DFT results

GGA-PBEsol run on C2SiZr in P63mc, (10-10) surface, slab thickness = 8.5 Å finished: E_vac − E_VBM = 3.17 eV
rev-vdW-DF2 run on H4MoN2Si in Amm2, 2D sheet, layer count 1 finished: E_vac − E_VBM = 6.50 eV